Computed values

- F-43m phase of AlSb with Ge-for-Al substitution at 6.25% of the Al positions (doping level 1.1×10²¹ cm⁻³), periodic array of neutral dopants, at the undoped r2SCAN+rVV10 lattice, no spin-orbit coupling: LAK on r²SCAN geometries (remark: not checked against measurements) energy of the conduction valley at L relative to the band edge (undoped host) 0.216 eV, energy of the conduction valley at Γ relative to the band edge (undoped host) 0.705 eV
- GaAs (F-43m) with Hg replacing 1.56% of the Ga atoms (3.4×10²⁰ cm⁻³), periodic array of neutral dopants, at the undoped r2SCAN lattice, no spin-orbit coupling: TASK on r²SCAN geometries (remark: not checked against measurements) energy of the conduction valley at L relative to the band edge (undoped host) 0.338 eV, change on doping in the energy of the conduction valley at L relative to the band edge 0.005 eV
- GaSb (F-43m) with Ge replacing 1.56% of the Ga atoms (2.7×10²⁰ cm⁻³), periodic array of neutral dopants, at the undoped r2SCAN+rVV10 lattice, no spin-orbit coupling: r2SCAN meta-GGA (remark: not checked against measurements) energy of the conduction valley at L relative to the band edge (undoped host) 0.194 eV, energy of the conduction valley at 0.81 of the way from Γ to X relative to the band edge (undoped host) 0.558 eV
- GaSb (F-43m) with B replacing 3.12% of the Ga atoms (5.5×10²⁰ cm⁻³), periodic array of neutral dopants, at the undoped r2SCAN+rVV10 lattice, no spin-orbit coupling: r2SCAN meta-GGA (remark: not checked against measurements) energy of the conduction valley at L relative to the band edge (undoped host) 0.194 eV, change on doping in the energy of the conduction valley at L relative to the band edge 0.027 eV, energy of the conduction valley at 0.81 of the way from Γ to X relative to the band edge (undoped host) 0.557 eV, change on doping in the energy of the conduction valley at 0.81 of the way from Γ to X relative to the band edge 0.054 eV
- F-43m phase of SiGe with S-for-Ge substitution at 6.25% of the Ge positions (doping level 1.5×10²¹ cm⁻³), ordered alloy, periodic array of neutral dopants, at the undoped r2SCAN lattice, no spin-orbit coupling: HSE06 on r²SCAN geometries (remark: not checked against measurements; its carriers are neither clearly free nor bound) energy of the conduction valley at L relative to the band edge (undoped host) 0.426 eV
- SiGe (F-43m) with Zn on 3.12% of the Si sites (7.3×10²⁰ cm⁻³), ordered alloy, periodic array of neutral dopants, at the undoped r2SCAN lattice, no spin-orbit coupling: HSE06 on r²SCAN geometries (remark: not checked against measurements) energy of the conduction valley at L relative to the band edge (undoped host) 0.427 eV, change on doping in the energy of the conduction valley at L relative to the band edge 0.015 eV
- GaSb (F-43m) with Mg replacing 1.56% of the Ga atoms (2.7×10²⁰ cm⁻³), periodic array of neutral dopants, at the undoped r2SCAN+rVV10 lattice, no spin-orbit coupling: LAK on r²SCAN geometries (remark: not checked against measurements) energy of the conduction valley at L relative to the band edge (undoped host) 0.129 eV, change on doping in the energy of the conduction valley at L relative to the band edge -0.005 eV, energy of the conduction valley at 0.81 of the way from Γ to X relative to the band edge (undoped host) 0.464 eV, change on doping in the energy of the conduction valley at 0.81 of the way from Γ to X relative to the band edge -0.009 eV
- GaP (F-43m) with Se on 6.25% of the P sites (1.5×10²¹ cm⁻³), periodic array of neutral dopants, at the undoped r2SCAN lattice, no spin-orbit coupling: HSE06 on r²SCAN geometries (remark: not checked against measurements) energy of the conduction valley at L relative to the band edge (undoped host) 0.238 eV, change on doping in the energy of the conduction valley at L relative to the band edge 0.072 eV, energy of the conduction valley at Γ relative to the band edge (undoped host) 0.505 eV, change on doping in the energy of the conduction valley at Γ relative to the band edge -0.003 eV